{"compound": "InGeSb", "space_group": "R3̄m", "method": "LDA", "density of states within about 0.2 eV of the Fermi level [states/eV per atom]": 0.198}
{"compound": "Mg₂Sc₆C", "space_group": "Fm3̄m", "method": "HSE", "density of states within about 0.2 eV of the Fermi level [states/eV per atom]": 0.501}
{"compound": "SrMgGa₂", "space_group": "R3m", "method": "r²SCAN", "density of states within about 0.2 eV of the Fermi level [states/eV per atom]": 0.451, "mean Fermi velocity [10⁵ m/s]": 4.789, "Drude plasma energy (mean over directions) [eV]": 3.623, "Drude plasma energy (in the basal plane) [eV]": 3.134, "resistivity times mean free path, ρλ (mean over directions) [10⁻¹⁶ Ω m²]": 21.62, "resistivity times mean free path, ρλ (in the basal plane) [10⁻¹⁶ Ω m²]": 27.08}
{"compound": "VCu", "space_group": "P2₁/m", "method": "GGA-PBEsol", "density of states within about 0.2 eV of the Fermi level [states/eV per atom]": 0.909, "Drude plasma energy (mean over directions) [eV]": 5.197, "resistivity times mean free path, ρλ (mean over directions) [10⁻¹⁶ Ω m²]": 7.195}
{"compound": "TiV2Si2", "space_group": "P4/mbm", "method": "GGA-PBEsol", "density of states within about 0.2 eV of the Fermi level [states/eV per atom]": 0.379, "shear modulus (Hill average) [GPa]": 125.2, "Young's modulus (Hill average) [GPa]": 306.7, "elastic constant C11 [GPa]": 363.4, "elastic constant C12 [GPa]": 111.3, "elastic constant C13 [GPa]": 108.7}
{"compound": "HfTiN₂", "space_group": "Pmma", "method": "r²SCAN", "density of states within about 0.2 eV of the Fermi level [states/eV per atom]": 0.329}
{"compound": "Ag₃Cu", "space_group": "P6₃/mmc", "system": "with the lattice vectors of Pt₃Cu", "method": "WC", "density of states within about 0.2 eV of the Fermi level [states/eV per atom]": 0.309}
{"compound": "Pb2IrRhN2", "space_group": "Pmmm", "method": "rMS-RPBEl", "density of states within about 0.2 eV of the Fermi level [states/eV per atom]": 0.363}
{"compound": "HfZrNi4Al2", "space_group": "P-6m2", "method": "WC", "density of states within about 0.2 eV of the Fermi level [states/eV per atom]": 0.672}
{"compound": "SbInSe₂", "space_group": "R3m", "system": "with the lattice vectors of AlInSe₂", "method": "HSE", "density of states within about 0.2 eV of the Fermi level [states/eV per atom]": 0.186, "mean Fermi velocity [10⁵ m/s]": 8.323}
{"compound": "TiZr₂", "space_group": "I4/mmm", "system": "with the lattice vectors of HfZr₂", "method": "optB86b-vdW", "density of states within about 0.2 eV of the Fermi level [states/eV per atom]": 1.856, "mean Fermi velocity [10⁵ m/s]": 2.561}
{"compound": "delafossite copper scandium oxide", "space_group": "R3̄m", "method": "HSE", "remark": "doubtful: the cell isn't fully relaxed", "density of states within about 0.2 eV of the Fermi level [states/eV per atom]": 0.547, "spin polarisation near the Fermi level [%]": -56.75, "largest spin moment on one atom [μB]": 0.781}